Computed values

With PET-OMat-S (machine-learned potential), we obtain for La4Pd3PtGe4N4 [I-42m] a shear modulus (Hill average) of 43.22 GPa, a Young's modulus (Hill average) of 115.6 GPa, a highest zone-centre vibration of the computed cell of 599.5 cm⁻¹, an energy of mixing from LaPdGeN and LaPtGeN in the P4/nmm structure of -3.161 meV/atom, a Poisson's ratio (Hill average) of 0.337 and a longitudinal speed of sound in a polycrystal of 4.614 km/s.
Calculations on a Sb_Te center in HgCu2GeS3Te [Cm, #8] (1 in 4) with r2SCAN meta-GGA yield a lattice constant a of 8.073 Å, a lattice constant b of 7.972 Å, a lattice constant c of 6.718 Å, a mean distance from the doped site to its 4 nearest neighbours of 2.591 Å and a change in volume per atom of 0.025 %.
Calculations on a Ni_Pd center in PdLa2As2 [P6_3/mmc, #194] (1 in 6) with DFT (PBEsol) yield a substitution energy of 0.6 eV.
Calculations on TiZrSi2O8 [I-4, #82] with r2SCAN meta-GGA yield a volume of 9 Å³ per atom.